First-principles data

[LAK ΔSCF on r2SCAN geometries] a-Ga-Zn-O (cation ratio Ga:Zn = 1:1), Ga atom (with a share of the trapped electrons; neighbours O at 1.89, 1.89 and 1.90 Å; nearest metal Zn at 2.51 Å; 3.22 Å from the defect) at interstitial H (charge -1; as a hydroxyl; nearest metals Zn at 2.5 Å, Ga at 2.5 Å, Zn at 2.5 Å, Ga at 2.6 Å and Ga at 3.0 Å) (remark: not checked against measurements; a learned potential made the glass; metals trap two of the electrons; includes a lasting rearrangement of the glass; without the cell's charged background, about 0.2 eV higher per unit of positive charge): Ga 2p core-level binding energy shift relative to the Ga average in the defect-free film = -0.98 eV
[HSE06 ΔSCF on r2SCAN geometries] a-In-Ga-O (cation ratio In:Ga = 1:2), Ga atom (with a share of the trapped electrons; neighbours O at 1.87, 1.89 and 1.91 Å; nearest metal In at 2.67 Å; 1.78 Å from the defect) at an O vacancy (charge 0; the missing O was bonded to 1 In and 2 Ga; nearest metals In at 1.7 Å, Ga at 1.8 Å, Ga at 2.8 Å, Ga at 3.1 Å and In at 3.3 Å) (remark: not checked against measurements; a learned potential made the glass; includes a lasting rearrangement of the glass): Ga 2p core-level binding energy shift relative to the Ga average in the defect-free film = -0.42 eV
[r2SCAN ΔSCF] glassy Ga₂O₃, Ga atom (with a share of the trapped electrons; neighbours O at 1.92, 2.01, 2.01 and 2.11 Å; nearest metal Ga at 2.46 Å; 3.34 Å from the defect) at interstitial H (charge -1; as a hydroxyl; nearest metals Ga at 2.5 Å, Ga at 2.6 Å, Ga at 3.1 Å, Ga at 3.1 Å and Ga at 3.2 Å) (remark: not checked against measurements; a learned potential made the glass; metals trap two of the electrons; includes a lasting rearrangement of the glass; without the cell's charged background, about 0.2 eV higher per unit of positive charge): Ga 2p core-level binding energy shift relative to the Ga average in the defect-free film = -1.01 eV
[LAK ΔSCF on r2SCAN geometries] a-In-Ga-O (cation ratio In:Ga = 1:5), Ga atom (with a share of the trapped electrons; neighbours O at 1.84, 1.91 and 1.97 Å; nearest metal Ga at 2.43 Å; 1.39 Å from the defect) at an O vacancy with one H 2.9 Å away (charge -1; as H on metal; the missing O was bonded to 4 Ga; the metals nearest to the vacant site are Ga at 1.4 Å, Ga at 1.5 Å, Ga at 2.4 Å, Ga at 3.5 Å and Ga at 3.8 Å) (remark: not checked against measurements; a learned potential made the glass; metals trap two of the electrons, and in HSE06 such forms are almost never as stable as charge +1; without the cell's charged background, about 0.2 eV higher per unit of positive charge): Ga 2p core-level binding energy shift relative to the Ga average in the defect-free film = -0.70 eV
[HSE06 ΔSCF on r2SCAN geometries] amorphous phase of In-Ga-Zn-O with 1:4:1 cation stoichiometry, Ga atom (neighbours O at 1.86, 1.86, 1.86 and 1.87 Å; nearest metal Ga at 2.86 Å; 2.34 Å from the defect) at an O vacancy (charge +2; the missing O was bonded to 1 In and 3 Ga; nearest metals Ga at 2.1 Å, Ga at 2.2 Å, Ga at 2.3 Å, In at 2.5 Å and Ga at 3.1 Å) (remark: not checked against measurements; a learned potential made the glass; includes a lasting rearrangement of the glass; without the cell's charged background, about 0.2 eV higher per unit of positive charge): Ga 2p core-level binding energy shift relative to the Ga average in the defect-free film = 0.47 eV
[LAK ΔSCF on r2SCAN geometries] amorphous phase of In-Ga-Zn-O with 2:3:1 cation stoichiometry, Ga atom (neighbours O at 1.79, 1.81 and 1.90 Å; H at 1.69 Å; nearest metal Ga at 3.11 Å; 1.69 Å from the defect) at an O vacancy holding two H (charge +2; as one H on metal and a hydroxyl; the missing O was bonded to 2 In and 1 Ga; nearest metals Ga at 1.8 Å, In at 2.1 Å, In at 2.5 Å, Ga at 2.9 Å and Zn at 3.1 Å) (remark: not checked against measurements; a learned potential made the glass; without the cell's charged background, about 0.2 eV higher per unit of positive charge): Ga 2p core-level binding energy shift relative to the Ga average in the defect-free film = 0.53 eV
[HSE06 ΔSCF on r2SCAN geometries] a-In-Ga-O (cation ratio In:Ga = 2:1), Ga atom (neighbours O at 1.90, 1.90, 1.90 and 1.95 Å; H at 1.72 Å; nearest metal Ga at 2.98 Å; 1.72 Å from the defect) at interstitial H (charge -1; as H on metal; nearest metals Ga at 1.7 Å, In at 1.9 Å, In at 2.9 Å, In at 3.2 Å and Ga at 3.6 Å) (remark: not checked against measurements; a learned potential made the glass; usually not the lowest form at this charge; without the cell's charged background, about 0.2 eV higher per unit of positive charge): Ga 2p core-level binding energy shift relative to the Ga average in the defect-free film = -0.08 eV
[HSE06 ΔSCF on r2SCAN geometries] amorphous In-Ga-Zn oxide (In:Ga:Zn = 3:2:1), Ga atom (with a share of the trapped electrons; neighbours O at 1.88, 1.90 and 1.91 Å; nearest metal In at 2.68 Å; 1.76 Å from the defect) at an O vacancy (charge 0; the missing O was bonded to 1 In, 2 Ga and 1 Zn; nearest metals Ga at 1.8 Å, In at 1.8 Å, Zn at 2.5 Å, Ga at 2.5 Å and Ga at 3.5 Å) (remark: not checked against measurements; a learned potential made the glass): Ga 2p core-level binding energy shift relative to the Ga average in the defect-free film = -0.18 eV
[HSE06 ΔSCF on r2SCAN geometries] non-crystalline InGaZnO₄ formed by cooling at 3 kelvin per picosecond, metal with a share of the trapped electrons at interstitial H (charge -1; with two electrons trapped on metals) (remark: not checked against measurements; a learned potential made the glass; without the cell's charged background, about 0.2 eV higher per unit of positive charge; some sites may ionize in a larger cell; most sites include a lasting rearrangement of the glass; most sites are probably less stable than at charge +1): mean Ga 2p core-level binding-energy shift over 11 Ga sites (relative to the Ga mean in the defect-free film) = -0.49 eV, lowest Ga 2p chemical shift from the mean gallium binding energy in the defect-free film (11 sites where the atom is gallium) = -1.18 eV, Ga 2p BE shift vs. the defect-free film's Ga mean (highest of 11 sites occupied by Ga) = -0.10 eV, mean Zn 2p core-level binding-energy shift over 6 Zn sites (relative to the Zn mean in the defect-free film) = -0.10 eV, lowest Zn 2p chemical shift from the mean zinc binding energy in the defect-free film (6 sites where the atom is zinc) = -0.28 eV, Zn 2p BE shift vs. the defect-free film's Zn mean (highest of 6 sites occupied by Zn) = 0.07 eV
[HSE06 ΔSCF on r2SCAN geometries] GaN (gallium nitride), indium-gallium pair (In(Ga)–Gaᵢ), charge +3, atom: Ga with 4 N at 1.93 to 2.31 Å and 6 Ga at 2.38 to 2.63 Å, part of the defect (remark: such values missed their lab check, which had only other elements): ΔBE(Ga 2p) vs. defect-free bulk = 2.83 eV
[HSE06 ΔSCF on r2SCAN geometries] a-Ga-Zn-O (cation ratio Ga:Zn = 2:1), Ga atom (neighbours O at 1.91, 1.92, 2.11 and 2.17 Å; H at 1.54 Å; nearest metal Ga at 2.83 Å; 1.54 Å from the defect) at an O vacancy with one H 2.6 Å away (charge -1; as H on metal; the missing O was bonded to 3 Ga; the metals nearest to the vacant site are Ga at 1.4 Å, Ga at 1.6 Å, Ga at 2.2 Å, Ga at 3.4 Å and Zn at 3.4 Å) (remark: not checked against measurements; a learned potential made the glass; metals trap two of the electrons; without the cell's charged background, about 0.2 eV higher per unit of positive charge): Ga 2p core-level binding energy shift relative to the Ga average in the defect-free film = 0.00 eV
[HSE06 ΔSCF] SiO2 on the polar faces of GaN, Ga atom (bonded to 3 O at 1.76 to 2.05 Å and 1 N at 1.96 Å; 1.8 Å from the defect's centre; 1.4 Å into the amorphous SiO2 from the interface at the N face (000-1) of GaN) at an O vacancy (charge +2; 1.7 Å into the amorphous SiO2 from the interface at the N face (000-1) of GaN) in a stack (remark: atoms' shifts narrowly missed their lab check; one small model of the interface; atoms move off their sites; includes this model's interface dipole): Ga 2p core-level shift (CLS) from the mean binding energy inside the GaN in the absence of the defect = 2.51 eV